| Formula | Space group | System | Theory | Remark | Result |
|---|---|---|---|---|---|
| CdH2F4 | Fddd | - | r²SCAN | - | median of the optical transition energies 15.20 eV |
| wurtzite SiC | - | - | r²SCAN | - | median of the optical transition energies 7.978 eV |
| SnSiC4N8 | P-43m | - | HSE06 | - | median of the optical transition energies 8.301 eV |
| NaGaO<sub>2</sub> | I-42d | - | PBEsol | - | median of the optical transition energies 8.917 eV |
| AgLiCdSiS<sub>4</sub> | I-4 | - | r²SCAN | - | median of the optical transition energies 6.687 eV |
| Fe<sub>2</sub>Si<sub>8</sub>As<sub>3</sub>P<sub>5</sub> | P1 | - | r²SCAN | - | median of the optical transition energies 4.030 eV |
| SnPbTi<sub>2</sub>O<sub>6</sub> | I4mm | - | QSGW | - | median of the optical transition energies 8.302 eV |
| Cu2CdGeS4 | I-42m | - | HSE06 | - | median of the optical transition energies 6.160 eV |
| GaAl5As6 | P-4m2 | neutral As-on-Al antisite (site 1 of 3), 48-atom cell | mTASK | - | median of the optical transition energies 5.803 eV |
| arsenopyrite-type RhP<sub>2</sub> | - | - | v2-sregTM | - | median of the optical transition energies 3.359 eV |
| AgCu<sub>2</sub>AsS<sub>4</sub> | Pmn2<sub>1</sub> | - | r²SCAN | doubtful: two programs disagree under PBEsol | median of the optical transition energies 3.480 eV |
| Te2SeSO8 | Cm | - | DSH | - | median of the optical transition energies 8.981 eV |
| Au<sub>4</sub>SiGeO<sub>6</sub> | P1 | - | PBEsol | - | median of the optical transition energies 5.113 eV; enthalpy of mixing ΔH<sub>mix</sub> from the Cc end members Au<sub>2</sub>GeO<sub>3</sub> and Au<sub>2</sub>SiO<sub>3</sub> 2.594 meV per atom |
| BaSrGeAs<sub>2</sub> | P2<sub>1</sub> | - | PBEsol | - | median of the optical transition energies 2.652 eV; enthalpy of mixing ΔH<sub>mix</sub> from the P21/c end members Ba<sub>2</sub>GeAs<sub>2</sub> and Sr<sub>2</sub>GeAs<sub>2</sub> 7.196 meV per atom |
| CdI2-type NiO<sub>2</sub> | - | - | rev-vdW-DF2 | - | median of the optical transition energies 2.320 eV |
| ordered Al0.5In0.5GaO3 | No. 144 | - | TASK | - | median of the optical transition energies 12.51 eV |
| beta-BeO | - | substitutional germanium impurity at the beryllium site, site fraction 1/16 | r²SCAN | - | median of the optical transition energies 13.14 eV |
| LaAgS<sub>2</sub>O<sub>8</sub> | P-3m1 | - | ωB97X | doubtful: the result may have an error that comes from the set-up or the analysis | median of the optical transition energies 20.37 eV |
| Al6AsP5 | R3 | - | WC | - | median of the optical transition energies 4.573 eV |
| Ba<sub>2</sub>MgH<sub>6</sub> | P-3m1 | - | LDA | - | median of the optical transition energies 5.438 eV |
| ZrFe<sub>2</sub>Sn | Fm-3m | - | HSE06 | - | median of the optical transition energies 4.104 eV |
| CsKLi<sub>2</sub>TiSe<sub>4</sub> | P2 | - | HSE06 | - | median of the optical transition energies 6.603 eV; enthalpy of mixing ΔH<sub>mix</sub> from the C222 end members K<sub>2</sub>Li<sub>2</sub>TiSe<sub>4</sub> and Cs<sub>2</sub>Li<sub>2</sub>TiSe<sub>4</sub> 1.915 meV per atom |
| AlGaO<sub>3</sub> | P6<sub>1</sub> | - | HSEsol | - | median of the optical transition energies 13.06 eV |
| Lu4Te3S3O | C2 | - | PBEsol | - | median of the optical transition energies 3.614 eV |
| MgGa<sub>2</sub>SnN<sub>4</sub> | Pmm2 | - | TASK | - | median of the optical transition energies 8.033 eV |
| YGa<sub>2</sub>ScN<sub>4</sub> | Pmm2 | - | PBEsol | - | median of the optical transition energies 5.430 eV |
| Cs2LiAgBr2Cl2 | Pmm2 | - | HSE06 | - | median of the optical transition energies 10.43 eV |
| WO<sub>3</sub> | R-3c | - | HSE06 | - | median of the optical transition energies 5.202 eV |
| K<sub>2</sub>TeCl<sub>4</sub>I<sub>2</sub> | I4/mmm | - | TASK | - | median of the optical transition energies 5.486 eV |
| Ca<sub>2</sub>Pb<sub>4</sub>Te<sub>2</sub>Se<sub>3</sub>S | Pmmm | - | r2SCAN-L | - | median of the optical transition energies 3.280 eV |
| RuAl<sub>3</sub> | P4<sub>2</sub>/mnm | - | r2SCAN-L | - | median of the optical transition energies 2.948 eV |
| CsTl<sub>3</sub>K<sub>4</sub>S<sub>4</sub> | Pm | - | MN12-SX | - | median of the optical transition energies 4.960 eV |